Calculations on rhombohedral Al7P5Sb2 in R3m with HSE06 yield a calculated band gap E_g of 0.76 eV.

Calculations on trigonal Ga2AlP2As in P-3m1 (pressurized to 6 GPa) with r2SCAN yield a V/N of 16.3 Å3/atom.